Simulation summary

According to PET-OMat-S (machine-learned potential), Sn4Cd2Te3S3 in No. 38 (remark: doubtful: the cell and its end members may not have kept one structure) has an enthalpy of mixing ΔH_mix from the I4/mmm end members Sn2CdS3 and Sn2CdTe3 of 56.84 meV/atom.
At the OFR2 level, Sn4Cd2Te5S in No. 65 (remark: doubtful: it includes the strain energy of another functional's geometry) shows an enthalpy of mixing ΔH_mix from the I4/mmm end members Sn2CdS3 and Sn2CdTe3 of 23.80 meV/atom.